Within transition-state theory on RPBE with r2SCAN+rVV10's prefactor, an isolated W adatom on W(110) biaxially compressed by 3% (remark: not checked against measurements) is found to have a jump rate per path along the easiest diffusion direction at 25 °C of 0.0011 s⁻¹, a jump rate per path along the easiest diffusion direction at 100 °C of 1.3 s⁻¹, a jump rate per path along the easiest diffusion direction at 250 °C of 3800 s⁻¹ and a jump rate per path along the easiest diffusion direction at 400 °C of 320000 s⁻¹.

In_i migration in monoclinic HfO2 (P2_1/c, monoclinic) (path: the lowest for long-range travel within one plane, charge +3) was studied in r2SCAN (remark: not checked against measurements), where its barrier height for migration equals 2.39 eV.

the O-site N dopant in amorphous InGaZnO (In/Ga/Zn = 1/1/2) (site-averaged) was studied in DD-PBE0 (remark: a learned potential made the glass; not checked against measurements, and a related check on crystals missed), where its (1+/1-) thermodynamic transition level below the conduction band edge equals 1.47 eV and its (1+/1-) thermodynamic transition level above the valence band edge equals 2.01 eV.

Within r2SCAN, a threefold-coordinated N with a dangling bond (bonded to three Ga) near the SiO2/GaN(1-100) interface (0.8 Å into the GaN from interface 1, total charge 0, reaction: N• + H2 → N-H + H) (remark: one path at one site in one model; not checked against measurements) is found to have a forward reaction barrier of 0.07 eV.

Within r2SCAN+rVV10//rev-vdW-DF2, the reaction Ru(cymene)(chd)* → Ru(cyclo[C(CH(CH3)2)CHCHC(CH2)CHCH])(chd)* + H* on Ru(0001) precovered with 3.8 NH per nm² (1.59 nm² cell, chd: 1,3-cyclohexadiene, cymene: p-cymene) (remark: the same calculation in rev-vdW-DF2 missed its lab check on clean surfaces' barriers; it binds differently on the clean surface) is found to have a transition-state energy relative to that on the clean surface, both referenced to the gas phase of 0.84 eV.

Within r2SCAN+rVV10, ZrCl4 adsorbed on bare bixbyite In2O3(111) (coverage 0.56 per nm², intact) (remark: partly dissociated, with a bond stretched by over 18%; at best metastable, as a reacted form is lower in r2SCAN+rVV10) is found to have a net charge of the adsorbed species by Bader partitioning of -0.14 e and a vacuum energy level shift on adsorption of 0.67 eV.

Within LAK on r2SCAN geometries, bulk SiGe (F-43m) in which 3.7% of the germanium sites are occupied by nitrogen (impurity density 8.7×10²⁰ cm⁻³) (ordered alloy at its undoped r2SCAN lattice constants, regularly spaced neutral dopants with local 3m symmetry, without spin-orbit effects) (remark: not checked against measurements; another form is close in energy, and other methods may prefer it) is found to have a computed VBM-referenced mean energy of the in-gap impurity band (IB) for minority spin of 0.90 eV, a computed E_min − E_V for the minority-spin impurity band in the band gap of 0.21 eV, a computed energy above E_v of the top of the minority-spin impurity band in the band gap of 1.26 eV, an occupancy of the minority-spin in-gap impurity band of 0.0 %, a dopant (N) contribution to the spin-minority defect band in the gap of 12 % and a weight on the first coordination shell of N of the minority-spin impurity band (IB) within the bandgap of 32 %.

Within r2SCAN, an H atom (of a hydroxyl; nearest O at 1.024 and 1.47 Å; its O has Zn at 1.97 Å (which has 4 O), Zn at 2.06 Å (4 O), Zn at 2.46 Å (5 O)) at interstitial H (charge +1; as a hydroxyl; nearest metals Zn at 2.2 Å, Zn at 2.3 Å, In at 2.4 Å, Zn at 2.8 Å and In at 2.9 Å) in amorphous In-Zn oxide (In:Zn = 1:1) (remark: such values missed their lab check, which had only other elements; a learned potential made the glass) is found to have a C_Q(²H) of 0.139 MHz and an asymmetry parameter η of the electric field gradient tensor of 0.05.

GaN (wurtzite), Y content 25% of cation sites (0 GPa, one Ga36Y12N48 quasirandom supercell, lowest of the unconstrained ferroelectric switching paths found, 48 formula units) was studied in LDA (remark: not checked against measurements), where its polarisation switching barrier equals 88.0 meV per formula unit.

An antimony-on-gallium substitution in GaN (1E20 defects/cc, defect charge +2, free-carrier scattering off) was studied in HSE06 (partly with r2SCAN force constants) + T-matrix and Boltzmann transport (remark: the same calculation in r2SCAN missed its lab check on dopants that give free carriers; the defect's scattering is probably a little low), where its mode-averaged phonon-defect scattering rate at 1 THz with only the interatomic force constants (IFCs) perturbed equals 0.0074 ns⁻¹, its mode-averaged phonon-defect scattering rate at 1.5 THz with only the interatomic force constants (IFCs) perturbed equals 0.047 ns⁻¹, its mode-averaged phonon-defect scattering rate at 2 THz with only the interatomic force constants (IFCs) perturbed equals 0.18 ns⁻¹, its mode-averaged phonon-defect scattering rate at 3 THz with only the interatomic force constants (IFCs) perturbed equals 1.2 ns⁻¹, its mode-averaged phonon-defect scattering rate at 4 THz with only the interatomic force constants (IFCs) perturbed equals 6.7 ns⁻¹ and its mode-averaged phonon-defect scattering rate at 6 THz with only the interatomic force constants (IFCs) perturbed equals 29 ns⁻¹.

Within ωB97M-V//ωB97X-D3(BJ), the gas-phase reaction RuH2(CO)2⁻ → RuH2(CO)⁻ + CO (remark: not checked against measurements) is found to have a ΔE_diss(0 K) of 1.98 eV.

Within r2SCAN, an O atom (bonded to 4 In; 2.79 Å from the defect) at interstitial H (charge -1; as H on metal; nearest metals In at 1.9 Å, In at 2.0 Å, Ga at 2.8 Å, Ga at 3.2 Å and In at 3.4 Å) in amorphous In-Ga oxide (In:Ga = 3:1) (remark: not checked against measurements; a learned potential made the glass; usually not the lowest form at this charge; without the cell's charged background, about 0.2 eV higher per unit of positive charge; with the core hole its sign may differ) is found to have an initial-state O 1s core-level shift (CLS) from the mean O binding energy in the defect-free film of -0.03 eV and an O 1s BE shift (initial state only, same atom, defective minus pristine) of -0.27 eV.